First-principles data

| crystal | theory | Ta-L bond length in the reactant (L = leaving ligand, bound through N) [angstrom] | total bond order to the leaving ligand (Wiberg-Mayer analysis) | inverse compliance constant of the breaking bond [N/m] | sum of Bader atomic charges over the leaving ligand in the reactant [e] | non-ZPE-corrected dissociation energy to fragments in their unrelaxed geometries [kJ/mol] |
|---|---|---|---|---|---|---|
| gas-phase reaction TaO(NEtMe)3 → TaO(NEtMe)2 + NEtMe | PBE0-D3(BJ) | 1.987 | 0.95 | 349 | -0.53 | 410 |
| gas-phase reaction TaCl4(NHMe) → TaCl4 + NHMe | PBE0-D3(BJ) | 1.933 | 1.18 | 387 | -0.38 | 414 |